Computed values

Compound & Functional & Remark & Result \\
\hline
tetragonal PrOCl(001)/sodalite-type Ca$_4$Al$_6$O$_{13}$(100) & r²SCAN+rVV10 & - & work of separation 0.560 J/m^2; shortest nearest-neighbour distance across the interface 2.38 Å; interface dipole Δ 0.864 eV \\
trigonal Ti$_6$O(0001)/c-BN(111)B & r²SCAN+rVV10 & this method failed a lab check: work of separation & work of separation 4.57 J/m^2 \\
tetragonal SrTiN$_2$(001) grown on cubic ZrOS(100) & r²SCAN+rVV10 with HSE06 band edges & - & barrier height for holes going from SrTiN$_2$ to ZrOS 0.485 eV; barrier height for electrons going from ZrOS to SrTiN$_2$ -1.08 eV \\
tetragonal ZrO$_2$(100) grown on rhombohedral AlF$_3$(01-12) & r²SCAN+rVV10 with HSE06 band edges & - & barrier height for holes going from ZrO$_2$ to AlF$_3$ 7.24 eV; barrier height for electrons going from AlF$_3$ to ZrO$_2$ 2.18 eV \\